Formula, Symmetry, Case, Functional, Remark, Result
Ti3BC3, P4/mmm, -, DFT-HSE06, without LO-TO splitting, highest Γ-point phonon frequency 1364 cm⁻¹
Cu2HgZrSe2Te2, Fmm2, +1% biaxial strain in the (100) plane, r2SCAN+D3(BJ), -, strain energy 1.358 meV/atom; mean in-plane stress σ∥ (positive = tensile) 0.815 GPa
MnZnS2, P-4m2, -, LDA+U, -, net spin moment 0.00 μB per atom
Cl4LiNa3, Imm2, -, DFT-r2SCAN, -, atomic volume 25.1 Å³/atom
Ag2HgSnSe2Te2, Fmm2, -, PET-OMAD-S (machine-learned potential), -, ΔHf -0.13 eV per atom
Mo3Al, Cmcm, -, DFT-PBEsol, without LO-TO splitting, highest Γ-point phonon frequency 352 cm⁻¹
GeKMgO4Rb, I-4, -, DFT (LDA), -, Debye temperature ΘD from the average sound velocity 307.8 K
YScSe2, R-3m, -, PET-MAD-S 1.6 (machine-learned potential), -, ΔHf -1.92 eV per atom
Cl3F, Cmc21, at 4 GPa, rVV10, without LO-TO splitting, highest Γ-point phonon frequency 452 cm⁻¹
SnBi4S7, P-3m1, -, DFT (LDA), -, softest optical mode frequency at q = 0 (negative if unstable) 22.23 cm⁻¹
HfWTi2C4, Pmmm, -, optPBE-vdW, -, N(E) within ~0.2 eV of EF 0.344 states/eV per atom
In6N3PAs2, P31m, at 8 GPa, DFT-PBEsol, without LO-TO splitting, highest Γ-point phonon frequency 532 cm⁻¹
NbScV4, F-43m, -, DFT-HSE06, -, ΔHf 0.17 eV per atom
Cl6KPb2Tl, R3, -, DFT-HSE06, without LO-TO splitting, highest Γ-point phonon frequency 231 cm⁻¹
Cd3ZnS4, P-43m, -, DFT-PBEsol, -, birefringence Δn (ne − no) 0.000
BaLaGa2Ge2, P-3m1, -, SCAN+rVV10, doubtful: it includes the strain energy of another functional's geometry, ΔHf -0.74 eV per atom